hexagonal Zr₆GaP₂ (P6̄2m, #189) by r2SCAN => reflection dip wavelength λ_dip 430 nm, reflectance R(λ_dip) 40 %
Sr2RhIrIn4 (Amm2) by r2SCAN => reflection dip wavelength λ_dip 410 nm, reflectance R(λ_dip) 42 %